Calculations on a (010)-cut slab of WHfO4 (thickness ≈ 10 Å, indexed as {110} in the underlying tetragonal cell) with DFT-PBEsol yield a density of states within about 0.2 eV of the Fermi level of 0.661 states/eV per atom.
Calculations on HfTiO4 (space group P4/nbm) with DFT-PBE yield a volume of 10.5 Å³ per atom.
With DFT-PBEsol, we obtain for the (110) face of AuCoFe2 (space group Pmmm, No. 47) (d_slab = 6.4 Å) a magnetic moment of 1.80 μB per atom.
With DFT-PBEsol, we obtain for a neutral O vacancy (V_O) (next to 1 Hf and 2 Si) in HfSiO4 (space group Cmmm, No. 65) (24 atoms per supercell) a calculated widest gap near the Fermi level of 2.054 eV and a calculated gap between filled and empty levels of 0.438 eV. In experiments on undoped HfSiO4 (amorphous), the band gap is 6.0 eV.